Computed values

1. K2PrSbS4 (space group P2/c), (100) surface: r²SCAN+rVV10 (remark: may be polar) surface energy 1.07 J/m²
2. SrCa6Pd3O12 (space group P2/c, No. 13), (010) slab: r²SCAN surface energy 1.10 J/m²